DFT results

## a-HfO2 with a surface OH coverage of 6.7 per nm², reaction [C7H5O2]* + HfCl4 → Cl* + [C7H5O2]HfCl3* at a full inhibitor layer of benzoic acid (bound by PhCOOH + OH* → C7H5O2* + H2O; 5.0 per nm²), less one molecule per cell,, 1.19 nm² cell, gas at 10 Pa
transition-state theory on HSE06-D3(BJ)//r2SCAN+rVV10 results
remark: not checked against measurements; an unconfirmed saddle; one patch of a glass that a learned potential made; with estimated vibrations
log10 of the rate constant of the reaction from the adsorbed state in s⁻¹ (250 °C): 6.6

## clean TiN(100) surface, reaction Ru(tmm)(CO)3 → Ru(tmm)(CO)2* + CO* (Ru(tmm)(CO)3 = tricarbonyl(trimethylenemethane)ruthenium) at a full inhibitor layer of isopropanol (bound by iPrOH → C3H7O* + ½ H2; 5.0 per nm²), less one molecule per cell,, 1.78 nm² cell, gas at 10 Pa
transition-state theory on r2SCAN+rVV10 results
remark: not checked against measurements; from a constrained structure, not a true saddle; its electronic state is in doubt; the product can fall back, so it assumes a further step that takes 1 s; the top may be a constrained point on the way into the layer; with estimated vibrations
log10 of the net rate per site in s⁻¹, ignoring competing reactions (150 °C): -17.5
log10 of the net rate per site in s⁻¹, ignoring competing reactions (250 °C): -16.7
log10 of the net rate per site in s⁻¹, ignoring competing reactions (350 °C): -16.2

## a-SiO2 with a surface OH coverage of 4.1 per nm², reaction O-H* + Ru(tmm)(CO)3 → O-Ru(CO)3(tmm·H)* (Ru(tmm)(CO)3 = tricarbonyl(trimethylenemethane)ruthenium) at a full inhibitor layer of phenylphosphonic acid (bound by PhPO3H2 + OH* → PC6H6O3* + H2O; 3.4 per nm²), 1.45 nm² cell
ωB97M-V//r2SCAN+rVV10 results
remark: not checked against measurements; a surface atom is drawn up, over an unknown barrier; from a constrained structure, not a true saddle; one patch of a glass that a learned potential made; the slab has a lower form
transition-state energy (relative to the separated reactants): 4.04 eV
activation barrier (from the adsorbed state): 4.69 eV
shift of the transition-state energy by the inhibitor (inhibited less uninhibited surface, each at its best site): 3.91 eV

## bare Ru(0001), reaction Rh(acac)3 → Rh(acac)2* + acac* (Rh(acac)3 = tris(acetylacetonato)rhodium), 1.57 nm² cell
rev-vdW-DF2//r2SCAN+rVV10 results
remark: r2SCAN+rVV10 missed its lab check on barriers; from a constrained structure, not a true saddle
transition-state energy (relative to the separated reactants): -2.62 eV

## clean (110) surface of tungsten, reaction SiH(NMe2)3 → Si(NMe2)3* + H* (SiH(NMe2)3 = tris(dimethylamino)silane) at a full inhibitor layer of aniline (bound by aniline → C6H6N* + ½ H2; 2.7 per nm²), 1.48 nm² cell, gas at 10 Pa
transition-state theory on r2SCAN+rVV10 results
remark: not checked against measurements; with estimated vibrations
log10 of the net rate per site in s⁻¹, ignoring competing reactions (150 °C): -14.4
log10 of the net rate per site in s⁻¹, ignoring competing reactions (250 °C): -12.4
log10 of the net rate per site in s⁻¹, ignoring competing reactions (350 °C): -11.1

## bare Cu(111), reaction AlH3(NMe3) → AlH2(NMe3)* + H* (AlH3(NMe3) = trihydrido(trimethylamine)aluminium) at a full inhibitor layer of aniline (bound by aniline → C6H6N* + ½ H2; 5.4 per nm²), 1.48 nm² cell, gas at 10 Pa
transition-state theory on rev-vdW-DF2//r2SCAN+rVV10 results
remark: not checked against measurements; a lower path may exist; from a constrained structure, not a true saddle; with estimated vibrations
log10 of the rate constant of the reaction from the adsorbed state in s⁻¹ (250 °C): -24.4